Computed values

Zr3As2S (space group R-3m) by r²SCAN -> mass density 6.45 g/cm³, decomposition energy (negative if stable) 70 meV per atom, cohesive energy of the solid 5.73 eV atom⁻¹, electronic density of states at the Fermi level N(E_F) 0.32 per eV per atom
MgPt2ZnH (space group P4/mmm) by GGA-PBE -> mass density 12.21 g/cm³, decomposition energy (negative if stable) 50 meV per atom, cohesive energy of the solid 3.71 eV atom⁻¹, electronic density of states at the Fermi level N(E_F) 0.31 per eV per atom
ScSiB (space group P-6m2) by r²SCAN -> mass density 3.57 g/cm³, decomposition energy (negative if stable) 39 meV per atom, cohesive energy of the solid 5.66 eV atom⁻¹, electronic density of states at the Fermi level N(E_F) 0.15 per eV per atom
Ti2Ir2ZnSn2 (space group R3m) by r²SCAN -> mass density 10.68 g/cm³, decomposition energy (negative if stable) 32 meV per atom, cohesive energy of the solid 5.11 eV atom⁻¹
Li2SiS3 (space group Cmc2_1) by r²SCAN -> mass density 1.95 g/cm³, decomposition energy (negative if stable) -10 meV per atom, cohesive energy of the solid 3.99 eV atom⁻¹; vs experiment: density 1.97 g/cm³ (equilibrium orthorhombic, calculated from lattice parameters)
Li2IrC (space group Immm) by r²SCAN -> mass density 7.61 g/cm³, decomposition energy (negative if stable) 150 meV per atom, cohesive energy of the solid 4.54 eV atom⁻¹, electronic density of states at the Fermi level N(E_F) 0.23 per eV per atom
Be2PtSe3 (space group P-3m1) by r²SCAN -> mass density 6.62 g/cm³, decomposition energy (negative if stable) 217 meV per atom, cohesive energy of the solid 4.02 eV atom⁻¹, electronic density of states at the Fermi level N(E_F) 0.36 per eV per atom
Sr3YRhO6 (space group R-3c) by r²SCAN -> mass density 5.85 g/cm³, decomposition energy (negative if stable) -56 meV per atom, cohesive energy of the solid 5.73 eV atom⁻¹
Be2P2O7 (space group C2/m) by r²SCAN+rVV10 -> mass density 2.31 g/cm³, decomposition energy (negative if stable) 20 meV per atom, cohesive energy of the solid 5.81 eV atom⁻¹
NaAcS2 (space group R-3m), no spin by r²SCAN -> mass density 4.64 g/cm³, cohesive energy of the solid 4.71 eV atom⁻¹
Ca2ThS3 (space group P-3m1) by r²SCAN -> mass density 4.91 g/cm³, cohesive energy of the solid 5.41 eV atom⁻¹, electronic density of states at the Fermi level N(E_F) 0.362 per eV per atom
Zr2N (space group I41/amd) by r²SCAN -> mass density 6.62 g/cm³, decomposition energy (negative if stable) 5 meV per atom, cohesive energy of the solid 6.76 eV atom⁻¹, electronic density of states at the Fermi level N(E_F) 0.42 per eV per atom